gas-phase reaction InCl2(OH) → InCl2 + OH by PBE0-D3(BJ) -> reactant In-O distance to the leaving group 1.962 Å, total Mayer-Wiberg bond order to the leaving ligand 0.82, inverse compliance constant of the breaking bond 325 N/m, q_Bader(LG), reactant (LG = leaving group) -0.59 e, unrelaxed electronic dissociation energy 339 kJ/mol
reaction Ir(EtCp)(cod)* → Ir(cyclo[C(CHCH3)CHCHCHCH])(cod)* + H* on Ir(111) precovered with 0.6 (EtCp) per nm², 1.61 nm² cell, cod: 1,5-cyclooctadiene by harmonic transition-state theory on RPBE//rev-vdW-DF2 (remark: any barrier to entering the layer is left out; may be too fast, as any rise to the separated fragments isn't counted) -> log10 γ (reaction probability per gas-phase collision with the surface, no blocking by the layer, 300 °C) -19.3
non-polar orthorhombic (Pbcn) HfO2 with Lu on 6.25% of the cation sites and Ta on 6.25% of the cation sites, stress-free, one quasi-random Hf28Lu2Ta2O64 cell by r2SCAN (remark: not checked against measurements) -> smallest of the three pseudocubic lattice parameters 4.909 Å, intermediate axis length of the pseudocubic unit cell 5.225 Å, max(a_pc, b_pc, c_pc) 5.746 Å
an isolated pair of neutral Ti and Te atoms, lowest electronic state found, head-on collision, by centre-of-mass energy by scalar-relativistic r²SCAN (remark: not checked against measurements) -> turning-point distance for a collision energy of 300 eV 0.862 Å, turning-point distance for a collision energy of 1000 eV 0.611 Å, turning-point distance for a collision energy of 3000 eV 0.4253 Å
an isolated pair of neutral Cr and Ni atoms, lowest electronic state found, relative to the separate atoms by scalar-relativistic MP2 (remark: not checked against measurements) -> V(r = 0.6 Å) 571.4 eV, V(r = 0.7 Å) 312.4 eV, V(r = 0.8 Å) 180.5 eV, V(r = 0.9 Å) 106.5 eV, V(r = 1 Å) 61.70 eV, V(r = 1.1 Å) 34.63 eV
gaseous Be(OH), name: hydroxoberyllium by ωB97X-D3(BJ) -> E_ZPE 0.351 eV
amorphous InGaZnO4 (a-InGaZnO4), In atom (bonded to 5 O; 3.03 Å from the defect) at an O vacancy holding one H (charge -1; as H on metal; the missing O was bonded to 2 In and 1 Ga; nearest metals Ga at 2.1 Å, Ga at 2.3 Å, In at 2.6 Å, In at 2.8 Å and In at 3.5 Å) by HSE06 on r²SCAN geometries (remark: such values missed their lab check, which had only other elements; a learned potential made the glass; it may ionize in a larger cell; metals trap two of the electrons, and in HSE06 such forms are almost never as stable as charge +1) -> indium-115 quadrupolar coupling C_Q 107 MHz
GeH2(NiPr2)⁺ + H + 2e⁻ channel in electron ionization of gaseous GeH3(NiPr2) by B2GP-PLYP-D3(BJ)//ωB97X-D3(BJ) (remark: not checked against measurements) -> thermochemical threshold at 0 K 9.32 eV
free-standing (101) slab of tetragonal (P42/nmc) HfO2 with 5 cation layers, 1 oxygen per 45 Å² of each face exchanged for 2 fluorine apiece, indices for lattice parameters 3.6, 3.6 and 5.2 Å by r²SCAN+rVV10 (remark: not checked against measurements; it may have no barrier to the lower form; only metastable; the k-mesh can miss a band edge) -> electron affinity from the bulk CBM, averaged over both surfaces 3.27 eV
a-InZnO (In:Zn = 1:3), Zn atom (bonded to 4 O; 3.09 Å from the defect) at interstitial H (charge +1; as a hydroxyl; nearest metals Zn at 2.3 Å, In at 2.7 Å, Zn at 2.7 Å, Zn at 2.8 Å and In at 2.8 Å) by r2SCAN (remark: such values missed their lab check; a learned potential made the glass) -> QCC C_Q for Zn-67 26.2 MHz, quadrupole asymmetry parameter η 0.45
Ti substitutionals on Si sites at the (101) TB in C54 TiSi2, 2.49 solute atoms per square nanometre, a-axis shortest, c-axis longest by r²SCAN + Landauer transport (remark: this method missed its lab check on pure metals' clean boundaries; may not be converged) -> impurity-induced excess boundary resistance (resistance × area) 1.34 fΩ m², specific resistance 2.32 fΩ m², mean probability of electron backscattering at the interface 59.9 %, Landauer conductance per unit area 0.2582 ×10¹⁵ S/m²
silicon-I, interstitial Zn atom (Zn_i), spin magnetic moments of 1 and 0 μB in charge states +1 and 0, respectively by r2SCAN (remark: such values missed their lab check) -> spectral width of the emission at T = 0 K (e⁻ capture, initial q = +1) 0.04 eV, 0 K emission peak width (FWHM) for capture of a VBM hole by the 0 charge state 0.04 eV